compound	space group	case	functional	remark	result	experiment
GeMg₂Se₃	P3̄m1, trigonal	-	GGA-PBE	-	crystallographic density Dx 4.566 g/cm³; average nearest-neighbour interatomic distance 2.776 Å; unit-cell parameter a 3.945 Å; lattice constant c 9.661 Å; average Ge-site bond length (6 nearest neighbors) 2.836 Å	-
Pd₃PtNiSi₅	P4mm, tetragonal	-	GGA-PBE	-	cell volume per atom 14 Å³/atom	-
Lu₃InN₄	I4/mmm, tetragonal	-	GGA-PBE	doubtful: it includes the strain energy of another functional's geometry	formation energy -1.5 eV/atom	-
Al₃GaO₆	R3, rhombohedral	-	r²SCAN	-	cell volume per atom 9 Å³/atom	-
cubic zirconium nitride	-	-	LDA	-	DOS near EF (about ±0.2 eV) 0.320 states/eV per atom; average vF 10.56 10⁵ m/s	-
TiReGe	P-62m	+1% uniaxial strain along [11-20]	r²SCAN	-	unit-cell parameter a 6.902 Å; lattice constant c 3.264 Å; crystallographic density Dx 11.27 g/cm³; average nearest-neighbour interatomic distance 2.553 Å; smallest first-neighbour distance of rhenium 2.459 Å; longest Re bond length in the first coordination shell 2.582 Å	-
PbSnSe₂	R3̄m, rhombohedral	-	CHGNet 0.3.0 (machine-learned potential)	without LO-TO splitting	top zone-centre optical mode 111 cm^-1	-
Al₂PSb	F4̄3m, cubic	-	LDA	doubtful: it includes the strain energy of another functional's geometry	ΔE relative to the P4̄m2 configuration 14.97 meV per atom	-
thallium(I) bromide	Pm3̄m, cubic	on the lattice of TlCl	GGA-PBE	-	calculated band-gap energy 1.7 eV	unstrained TlBr (phase not stated): band gap 2.66 eV (single crystal, 4.2 K, indirect)
WTiO₄	I4̄m2, tetragonal	-	optB88-vdW	-	DOS near EF (about ±0.2 eV) 0.302 states/eV per atom	-
TiVO₄	Pc, monoclinic	-	PET-OMat-S (machine-learned potential)	-	lowest Γ-point phonon frequency excluding acoustic modes (imaginary reported as negative) 40.92 cm^-1	-
MoO2Se	P4/mmm	at 10 GPa	PET-OMat-S (machine-learned potential)	-	cell volume per atom 17 Å³/atom	-